Simulation summary

1. lithium ruthenium oxide (LiRuO3) (R3c): r2SCAN max. atomic moment 1.49 Bohr magnetons, saturation magnetic polarisation J_s 0.71 T
2. Sb2Se2S (P-3m1): r²SCAN+rVV10 calculated density 5.42 g/cm3, signed distance to the hull of all other phases (positive above) 27 meV/atom, cohesive energy (E_coh) 3.09 eV atom⁻¹
3. Au2Ga3Al intermetallic (Pn-3m), (100) facet: r2SCAN surface energy σ 1.0 J m-2
4. Cs2HgSn (Cmcm): HSEsol atomic volume 45 Å³/atom
5. gallium chromium molybdenum telluride (GaCrMoTe4) (P3): r²SCAN+rVV10 (remark: the magnetic order is undecided) net magnetization 0.6 μB/atom
6. Fe2CN (P-42m): r2SCAN (remark: not an altermagnet) current spin polarization along the optimal direction 0.00 %, largest altermagnetic band splitting 0.00 eV, mean altermagnetic band splitting 0.000 eV
7. yttrium zinc gallium oxide (YZnGaO4) (C2/m): r2SCAN calculated energy gap 2.9 eV
8. titanium tin silicide (TiSnSi) (P2_1/m): r2SCAN net magnetization 0.0 μB/atom